Computed values

Formula & Symmetry & System & experiment & Functional & Remark & Surface energy [J/m2] \\
\hline
Cd4HgS5 & R3m & (11-20) surface, 4.2 Å film & - & GGA-PBE & - & 0.24 \\
Sr₃CrN₃ & P6₃/m, #176 & (0001) slab, 13.1 Å thick layer & - & GGA-PBE & doubtful & 0.62 \\
CsGaSe₃ & P2₁/c, #14 & (010) slab, 6.4 Å thick layer & - & DFT-LDA & doubtful: it includes the strain energy of another functional's geometry & 0.17 \\
ZrO₂ & Pnma, #62 & (010) slab, 6.8 Å thick layer & ZrO2 (monoclinic, P21/c): mean surface energy = 1.9 J/m² (surface enthalpy, derived from calorimetric data) & GGA-PBE & doubtful: it includes the strain energy of another functional's geometry & 1.31 \\
HgZnSeTe & R3m, #160 & (112̄0) slab, 6.4 Å thick layer & - & GGA-PBE & doubtful: it includes the strain energy of another functional's geometry & 0.18 \\
LiAlO2 & P41212 & (001) surface, 6.3 Å film & - & rigid-ion Morse (force field) & - & 1.98 \\
beta-cristobalite SiO2 & I-42d & (110) surface, 8.8 Å film & SiO2 (phase not stated): mean surface energy = 0.287 J/m² & GGA-PBEsol & - & 2.04 \\
Pb₂SSe & P4/mmm, #123 & (110) slab, 12.2 Å thick layer & - & GGA-PBE & - & 0.15 \\
MnP-type NiGe & - & (001) slab, 8.6 Å thick layer & - & PET-OMat-S (machine-learned potential) & - & 1.25 \\
Hf3CN2 & P-3m1 & (10-10) surface, 8.4 Å film & - & PET-OMat-S (machine-learned potential) & - & 2.52 \\
MgZnO₂ & P3m1, #156 & (112̄0) slab, 8.2 Å thick layer & - & DFT-LDA & doubtful: it includes the strain energy of another functional's geometry & 1.37 \\
CrTaO₄ & I4₁md, #109 & (110) slab, 9.3 Å thick layer & - & GGA-PBE & doubtful: it includes the strain energy of another functional's geometry & 1.13 \\